Computed values

| formula | space group | method | remark | result |
|---|---|---|---|---|
| NbNi₄Ir | F-43m | PBE | - | maximum atomic magnetic moment μ_max 0.23 μB; magnetic polarization J 0.15 T; abs(P(E_F)) 15 %; energy of the lowest non-ferromagnetic order relative to the ferromagnetic state 1 meV per magnetic atom |
| LaNi4Cd | P63mc | r²SCAN | - | maximum atomic magnetic moment μ_max 0.50 μB; magnetic polarization J 0.15 T; abs(P(E_F)) 61 %; energy of the lowest non-ferromagnetic order relative to the ferromagnetic state 4 meV per magnetic atom |
| EuNiIn₂ | Cmcm | r²SCAN | - | maximum atomic magnetic moment μ_max 6.78 μB; magnetic polarization J 0.93 T; abs(P(E_F)) 47 %; energy of the lowest non-ferromagnetic order relative to the ferromagnetic state 12 meV per magnetic atom |
| Y₃Ni₄Si₄ | I4/mmm | r²SCAN | - | maximum atomic magnetic moment μ_max 0.15 μB; magnetic polarization J 0.08 T; abs(P(E_F)) 1 % |
| Mn₃Fe₆Ga₃Ge₂ | Pmmm | r²SCAN | the magnetic order is undecided | maximum atomic magnetic moment μ_max 3.59 μB; magnetic polarization J 1.36 T; abs(P(E_F)) 2 %; energy of the lowest non-ferromagnetic order relative to the ferromagnetic state -6 meV per magnetic atom |
| CrTeBr | Pmmn | r2SCAN+rVV10 | the magnetic order is undecided | maximum atomic magnetic moment μ_max 3.06 μB; magnetic polarization J 0.45 T; abs(P(E_F)) 66 %; energy of the lowest non-ferromagnetic order relative to the ferromagnetic state 1 meV per magnetic atom |
| SrEuBr2F2 | P4mm | r2SCAN+rVV10 | the magnetic order is undecided | maximum atomic magnetic moment μ_max 6.77 μB; magnetic polarization J 0.64 T; energy of the lowest non-ferromagnetic order relative to the ferromagnetic state 0.0 meV per magnetic atom |
| CsNi₂S₂ | I4/mmm | PBE | - | maximum atomic magnetic moment μ_max 0.61 μB; magnetic polarization J 0.00 T; abs(P(E_F)) 0.0 %; energy of the lowest non-ferromagnetic order relative to the ferromagnetic state 0.0 meV per magnetic atom |